DFT results

GGA-PBEsol gives a neutral vacancy on the Ga sublattice (site 1 of 5) in Ga$_{5}$InP$_{4}$As$_{2}$ (space group No. 6) (24-atom cell, from the pure elements) (remark: doubtful) an energy of formation of 3.64 eV. HSE06 hybrid DFT gives the (101) surface of TiNb2Ga4 (space group I4/mmm) (4.2 Å film) a theoretical bandgap of 0.00 eV. r²SCAN+rVV10 gives CuAl2-type NiTa$_{2}$ a N(E) within ~0.4 eV of E$_{F}$ of 0.835 states/eV per atom. r2SCAN meta-GGA gives Au$_{2}$V$_{3}$ (1 1 0) (space group No. 139) (8.6 Å film) an E$_{surf}$ of 1.81 J m-2. r²SCAN+D3(BJ) gives Nb3S4 (space group P-3m1) an E$_{f}$ of -1.33 eV/atom. GGA-PBEsol gives SnAg$_{4}$ (1 0 1) (space group No. 87) (3.5 Å film) a WF of 4.42 eV. MVS gives Pd$_{3}$Sc$_{2}$Mg (1 1 0) (space group No. 123) (9.3 Å film) a N(E) within ~0.2 eV of E$_{F}$ of 0.518 states/eV per atom. HISS predicts that the (100) surface of Ti6RhCu (space group I4/mmm) (6.4 Å film) has a theoretical bandgap of 0.00 eV. r2SCAN meta-GGA predicts that Pd$_{3}$PtP (1 0 0) (space group No. 12) (10.9 Å film) has a mean nearest-neighbour (NN) spacing of 2.358 Å, a height difference between the highest and lowest nuclei in the film of 9.608 Å and a shortest interatomic distance of 2.265 Å. GAM gives a neutral Ga-on-Pt antisite in Pt3GaO8 (space group R-3m) (24-atom cell, from the pure elements) (remark: doubtful: it includes the strain energy of another functional's geometry) an energy of formation of -2.63 eV. r2SCAN meta-GGA gives Sc$_{3}$SiC (space group No. 221) an a of 4.419 Å. GGA-PBEsol predicts that B substituting for Se in rock-salt ScSe (space group Fm-3m) (1 in 16) (remark: doubtful) has a substitution energy E$_{sub}$ of 1.54 eV. BLYP predicts that silver aluminate (1 1 0) (space group No. 122) (7.0 Å film) has a theoretical smallest valence-to-conduction band gap at the same k-point of 1.588 eV. HSE06 hybrid DFT gives Al$_{3}$Au$_{2}$IrZrHf$_{2}$ (0 1 0) (space group No. 38) (5.8 Å film) a N(E) within ~0.2 eV of E$_{F}$ of 0.492 states/eV per atom. r2SCAN meta-GGA gives Ir3Rh3Al8 (space group Pm) a crystal density of 8.883 g/cm³, a mean nearest-neighbour (NN) spacing of 2.510 Å, an a of 7.157 Å, a lattice parameter b of 4.201 Å, a unit-cell parameter c of 7.281 Å and a lattice parameter β (conventional cell) of 109.8 °. HSE06 hybrid DFT gives the (010) surface of Sr2AlGeP (space group P21/m) (4.2 Å film) an E$_{surf}$ of 0.57 J m-2. r2SCAN meta-GGA predicts that a neutral vacancy on the Al sublattice (next to 4 As) in Al$_{3}$PAs$_{2}$ (space group No. 119) (30-atom cell) has an average outward breathing displacement of the defect's nearest neighbours of -0.068 Å and a maximum atomic displacement in the host lattice of 0.070 Å. r2SCAN meta-GGA predicts that RhRu$_{5}$ (0 0 1) (space group No. 12) (8.5 Å film) has a N(E) within ~0.2 eV of E$_{F}$ of 1.185 states/eV per atom. GGA-PBEsol predicts that Ti2TaRu6Al3 (space group P-3m1) has a N(E) within ~0.4 eV of E$_{F}$ of 0.706 states/eV per atom, an arithmetic mean of the Voigt and Reuss shear moduli of 105.2 GPa, a Hill Young's modulus E$_{H}$ of 275.1 GPa, a C$_{11}$ of 380.8 GPa, a C$_{12}$ of 167.6 GPa and a C$_{13}$ of 166.0 GPa. HISS predicts that Ti$_{6}$CSb$_{2}$ (1 0 1) (space group No. 225) (19.1 Å film) has a N(E) within ~0.2 eV of E$_{F}$ of 0.544 states/eV per atom. HSE03 gives a neutral Al-on-Cu antisite defect (next to 4 Al, 2 Cu and 2 V) in Al$_{2}$Cu$_{5}$V (space group No. 47) (32-atom cell) a N(E) within ~0.4 eV of E$_{F}$ of 0.208 states/eV per atom, a net spin magnetisation per cell of 0.000 Bohr magnetons and a largest single-site spin moment (m$_{max}$) of 2.286 Bohr magnetons. GGA-PBEsol predicts that AlMg$_{2}$NaSe$_{4}$ (space group No. 121) has a C$_{33}$ of 34.76 GPa, a C$_{44}$ of 20.56 GPa, a ν$_{VRH}$ of 0.366, an aggregate compressional wave velocity V$_{P}$ of 4.038 km/s, a polycrystalline transverse sound velocity of 1.858 km/s and a Debye temperature derived from elastic moduli of 210.1 K. GGA-PBEsol gives In$_{2}$La$_{3}$Ge (10$\bar{1}$0) (space group No. 164) (9.3 Å film) a WF of 3.13 eV. r2SCAN meta-GGA predicts that substitutional As on the Al site in AlCo$_{2}$Si$_{2}$ (space group No. 164) (1 in 6) has an a of 3.896 Å, a unit-cell parameter c of 4.592 Å, an average of the 6 shortest interatomic distances from the doping site of 2.315 Å and a relative change in volume per atom of 0.300 %.